Calculated properties

Formula & System & Theory & Remark & Vacuum level with the adsorbate relative to that of the adsorbate-free surface [eV] \\
\hline
hydroxylated α-cristobalite SiO2(101) (single silanols, 4.9 OH/nm²) & adsorbed product of the step O-Hf(C5H5)(NMe2)(OH)* + H2O → O-Hf(C5H5)(OH)2* + HNMe2 (earlier: HfCp(NMe2)3 binds at O-H and loses NMe2 as HNMe2, then H2O replaces the grafted group's NMe2 with OH, releasing HNMe2), adsorbate coverage of 0.61 per nm² & r²SCAN on r²SCAN+rVV10 geometries & the product may have lower forms & -0.44 \\